Q: What does r2SCAN meta-GGA give for a Br dopant on an O site (Br_O) (next to 1 W) in huanzalaite (magnesium tungstate) (1 of 16 replaced)?
A: The substitutional energy is 5.10 eV.

Q: What does SevenNet-l3i5 (machine-learned potential) give for Hf substituting for Lu in LuPdSn (P31m) (1 in 9)?
A: The substitutional energy is 0.65 eV.

Q: What does SevenNet-l3i5 (machine-learned potential) give for Cd substituting for Sb in SnSb2Te4 (R-3m) (1 in 8) (remark: doubtful: it includes the strain energy of another functional's geometry)?
A: The substitutional energy is -0.31 eV.

Q: What does r2SCAN+D3(BJ) give for Tl substituting for Sn in Cd3SnSe4 (I-42m) (1 in 4)?
A: The substitutional energy is -0.11 eV.